Computed values

When Ir(100)/LaScO3(100) is calculated with r2SCAN+rVV10 with HSE06 band edges (remark: this method failed a lab check: a barrier's change between two metals on one substrate), the φ_Bn is 2.57 eV and the φ_Bp is 3.27 eV.
When La2Hf2O7(110)/BaSe3(100) is calculated with r2SCAN+rVV10, the work of separation is 0.439 J m-2, the minimum distance across the interface d_min is 2.51 Å and the interface dipole potential step ΔV is -1.32 eV.
When Ag(100)/BaZrO3(100) is calculated with r2SCAN+rVV10 (remark: this method failed a lab check: work of separation), the work of separation is 1.11 J m-2.
We ran r2SCAN+rVV10 on Cu(111)/SrS(100) (remark: this method failed a lab check: work of separation) and found that its work of separation is 0.928 J m-2.
We ran r2SCAN+rVV10 on SrPd5(10-10)/KLaS2(0001) (remark: this method failed a lab check: work of separation) and found that its work of separation is 0.396 J m-2.
When YOF(01-12) on a LiI(110) substrate, coincidence cell 3 is calculated with r2SCAN+rVV10 with HSE06 band edges, the band offset VBM(YOF) − VBM(LiI) is -2.33 eV and the band offset CBM(YOF) − CBM(LiI) is -0.630 eV.
When Sb2Te(0001)/WSe2(0001) is calculated with r2SCAN+rVV10 (remark: this method failed a lab check: work of separation), the work of separation is 0.275 J m-2.
When Cr(110) on SrHfO3(001) (orthorhombic perovskite structure) is calculated with r2SCAN+rVV10 with HSE06 band edges, the φ_Bn is 1.17 eV.
When Fm-3m HoAs(100) on I4/mmm Ba2ZnN2(001), fit 2 is calculated with r2SCAN+rVV10 with HSE06 band edges (remark: this method failed a lab check: a barrier's change between two metals on one substrate; 4f levels left out), the φ_Bn is 0.926 eV and the φ_Bp is 0.258 eV.
We ran r2SCAN+rVV10 on TaTe2(20-1)/SnO2(100) and found that its minimum distance across the interface d_min is 3.01 Å and its interface dipole potential step ΔV is -1.27 eV.
When I-4 InPS4(100) on P42/mnm TiO2(100) is calculated with r2SCAN+rVV10 with HSE06 band edges, the band offset VBM(InPS4) − VBM(TiO2) is 0.984 eV and the band offset CBM(InPS4) − CBM(TiO2) is 1.08 eV.
When Ca5P3O12F(11-20)/InGaN2(110) [wurtzite (10-10)] is calculated with r2SCAN+rVV10, the work of separation is 1.13 J m-2, the minimum distance across the interface d_min is 2.07 Å and the interface dipole potential step ΔV is -0.726 eV.